Simulation summary

Compound & Symmetry & System & Functional & Theoretical band-gap energy [eV] \\
\hline
trigonal K3B2Nb3O12 & P31m & biaxially strained by +1.6% in the (0001) plane & PBE0@PBE & 4.7 \\
orthorhombic Hf2GeTiO8 & Pmm2 & constrained to the Hf2ZrTiO8 lattice & DFT-HSE06 & 2.4 \\
HfTi3S8 & P-4m2 & - & PBE0 & 1.5 \\
orthorhombic ordered Zr0.8Hf0.2O2 & Immm & under 6 GPa & DFT-HSE06 & 5.1 \\
tetragonal arsenic(V) fluoride & I4/m & biaxially strained by -0.5% in the (001) plane & GW (G0W0 from PBE) & 7.7 \\
CaAgO2 & Cmme & -1.2% uniaxial strain along [001] & DFT-PBEsol & 0.0 \\
cubic ordered Sn0.375Si0.625 & P-43m & under 2 GPa & DFT-PBE & 0.5 \\
ordered Mo0.25W0.75Se2 & - & two-dimensional structure & HSE06@PBE & 2.0 \\
trigonal ordered Si0.5Sn0.5 & P3m1 & - & B3LYP & 1.6 \\
cubic ordered Sc0.75In0.25N & Pm-3m & biaxially strained by -1.6% in the (001) plane & mBJ & 1.2 \\
rhombohedral InAlO3 & R3 & - & PBE+D4 & 2.3 \\
monoclinic silver plumbite & C2/c & - & DFT-PBE & 1.4 \\